Cs4Pb9 [I4mm] / GGA-PBE / theoretical direct band gap 1.04 eV
Mg₂ZnNiO₄ [#123] / GGA-PBE / largest site-resolved magnetic moment 1.36 μB / magnetic polarization J 0.00 T / energy gain of the FM state over the most stable alternative spin configuration -319 meV per magnetic atom
MoGeSi [#123], no spin / r²SCAN / average volume per atom 14.2 A^3/atom
Sr₂CuPtO₆ [#87] / r²SCAN / mass per unit volume 7.25 g/cm3 / signed distance to the hull of all other phases (positive above) 58 meV per atom / cohesive energy 4.65 eV/atom / total DOS at the Fermi energy 0.38 per eV per atom
ScVSi [#129] / r²SCAN / largest site-resolved magnetic moment 0.22 μB / magnetic polarization J 0.14 T / abs(P(E_F)) 27 % / energy gain of the FM state over the most stable alternative spin configuration 6 meV per magnetic atom
TaOs₂Zn [#225] / GGA-PBE / average volume per atom 15.1 A^3/atom
ThTi₂H₆ [#146], temperature: 300 / PET-OMat, anharmonic (SCPH) (on a structure that the potential relaxed and DFT didn't) / minimum static SCPH frequency in the supercell at 300 K with a machine-learning interatomic potential 58 1/cm / lowest cell-doubling ω_static (SCPH, 300 K, MLIP) 58 1/cm / σ^A(300 K) from SCPH using an ML potential 0.51 / SCPH phonon free energy at 300 K using a machine learning interatomic potential 120.2 meV per atom / minimum T with no imaginary phonon modes (SCPH + MLIP) 0.0 K
RbCl₂ [#139] / r²SCAN / net spin moment 0.00 Bohr magnetons per atom
Ag₂CuNbSe₄ [#111] / HSE / theoretical band gap E_g 2.02 eV
HfAuIn [#194] / r²SCAN / net spin moment 0.00 Bohr magnetons per atom
BiCd₂VO₆ [#36] / r2SCAN+rVV10 / average volume per atom 13.8 A^3/atom
LaY2Ir7B2 [R-3m] / r²SCAN / formation energy -0.76 eV/atom
Na₂GeSe₃ [#14] / r2SCAN+rVV10 / formation energy -0.89 eV/atom
CeU₂O₆ [#156] / r2SCAN+U / average volume per atom 13.8 A^3/atom
MgZn₂AlN₃ [#10] / an optimally tuned hybrid (PBE-based) / tuned fraction of short-range exact exchange 15.5 % / spread Ω of the Wannier function used in the optimal tuning 1.68 Å²
Nd₂ZnO₄ [#119] / r²SCAN (remark: 4f levels left out) / theoretical direct band gap 2.36 eV
Co5Fe4S8 [F-43m] / GGA-PBE / largest site-resolved magnetic moment 1.28 μB / magnetic polarization J 0.00 T / abs(P(E_F)) 0.0 % / energy gain of the FM state over the most stable alternative spin configuration -9 meV per magnetic atom
YMn8Al4 [I-4m2] / r²SCAN / average volume per atom 15.8 A^3/atom
U₉Si₂C₈ [#139] / GGA-PBE / average volume per atom 15.5 A^3/atom
BaNi2(AsO4)2 [R-3] / r2SCAN+U / theoretical direct band gap 3.78 eV
GdTeI₆ [#1] / r²SCAN / formation energy -0.80 eV/atom
BaSm2CoO5 [Immm] / HSE (remark: 4f levels left out) / theoretical direct band gap 3.08 eV
ZnBe₂N₂ [#139] / GGA-PBEsol / average volume per atom 10.0 A^3/atom
TlF₃ [#62] / PET-OMAD, quasi-harmonic to first order (on a structure that the potential relaxed and DFT didn't) / average linear thermal expansion coefficient at 300 K (machine-learning potential) 25.5 ×10⁻⁶ K⁻¹ / mean Grüneisen constant at 300 K using a machine-learned force field 1.49 / linear thermal expansion coefficient along the a axis at 300 K from a machine-learning potential -3.4 ×10⁻⁶ K⁻¹ / α_b (300 K, MLIP) 35.8 ×10⁻⁶ K⁻¹ / linear thermal expansion coefficient α_c at 300 K calculated with a machine learning interatomic potential 44.1 ×10⁻⁶ K⁻¹
Ir₂S₃ [#167] / r²SCAN / average volume per atom 16.4 A^3/atom
Li₆PtS₂ [#71] / GGA-PBE / theoretical direct band gap 1.39 eV
OsP₄H₄ [#12] / r²SCAN / mass per unit volume 4.97 g/cm3 / signed distance to the hull of all other phases (positive above) 92 meV per atom / cohesive energy 3.61 eV/atom / total DOS at the Fermi energy 0.16 per eV per atom
Rb₃Cr₄O₁₂ [#146] / r2SCAN+U / mass per unit volume 3.51 g/cm3 / signed distance to the hull of all other phases (positive above) 64 meV per atom
GdPd₇B₂ [#21] / r²SCAN / mass per unit volume 10.35 g/cm3 / signed distance to the hull of all other phases (positive above) 106 meV per atom / cohesive energy 4.91 eV/atom / total DOS at the Fermi energy 0.32 per eV per atom
BaNiSb₂O₆ [#146] / r2SCAN+U / mass per unit volume 6.61 g/cm3 / signed distance to the hull of all other phases (positive above) 120 meV per atom
cubic Rb3Sb [Fm-3m] / HSEsol / formation energy -0.41 eV/atom
Pt2SiS4 [P4/nmm] / HSE / theoretical band gap E_g 2.21 eV